Compound  Symmetry  System  Theory  Remark  Theoretical energy gap [eV]  experimental value
Cu2SiSeTe2  No. 36  -  DFT-HSE06  -  1.02  -
ordered Mg0.5Cd0.5Se0.5Te0.5  No. 160  -  HISS+SOC  -  1.83  -
ordered Hf0.5Ti0.5NiSi0.75Ge0.25  No. 8  -  DFT-HSE06  -  0.90  -
LuHCl  No. 166  nanosheet, N = 3 layers  r²SCAN+D3(BJ)  -  0.00  -
Ru5Rh  -  (100) thin film, ~12 Å thick ({10-11} of the parent hexagonal lattice)  DFT-HSE06  -  0.00  -
BaRu2Ge2  Fddd  (010) surface, 7.9 Å film  DFT-r2SCAN  -  0.00  -
Au2CuIn  No. 139  (100)-oriented surface, 8.3-Å-thick slab  DFT-PBEsol  -  0.00  -
Ti2MnTe6  No. 12  nanosheet, N = 2 layers  PBEsol+DMFT  -  0.00  -
ordered Mg0.5Cd0.5S0.5Se0.5  No. 8  (010)-oriented surface, 8.3-Å-thick slab  DFT (LDA)  -  2.10  -
Ta2W  -  (001) thin film, thickness ≈ 10 Å, Nb substituted for the outermost Ta  HSEsol  -  0.00  -
CoOsF6  No. 148  -  DFT-r2SCAN  doubtful: the run may have ended in a false, metastable or unconverged electronic or spin state  0.00  -
MgZnO2  P4/nmm  (100) surface, 7.5 Å film  HISS  -  2.89  Mg0.5Zn0.5O (alloy): band gap 4.5 eV (film, metastable solid solution)
TaIrSi  No. 62  (110)-oriented surface, 9.7-Å-thick slab  DFT-HSE06  -  0.00  -
CdSn2As2  R-3m  (11-20) surface, 6.1 Å film  DFT-r2SCAN  -  0.23  -
YScCr2O8  I-4m2  (100) surface, 10.4 Å film  DFT-HSE06  doubtful: the run may have ended in a false, metastable or unconverged electronic or spin state  0.00  -
Co2AgCu  R3m  (11-20) surface, 7.8 Å film  vdW-DF-cx  -  0.00  -
TiIrCuAl  F-43m  (110) surface, 4.3 Å film  HISS+SOC  -  0.00  -
magnesium titanate  No. 2  -  DFT (LDA)  -  3.47  MgTiO3 (geikielite, R-3): band gap 3.7 eV
BaCo2Si2  -  (101) film, about 11 Å thick (on the ordered crystal's own axes), with Pb for the outermost Si  DFT-HSE06  -  0.00  -
VHf2SeS5  Cm  -  DFT-HSE06  -  0.79  -
W2Al  -  (11-20) film, about 13 Å thick ({110} on the underlying cubic axes), with Pt for the outermost Al  WC  -  0.00  -
Sc6Bi2SbSe3  No. 12  -  DFT-HSE06  -  0.00  -
RuIr3S8  No. 148  -  DFT-HSE06  -  0.00  -
Mg2Ni3As  No. 194  -  DFT-r2SCAN  -  0.00  -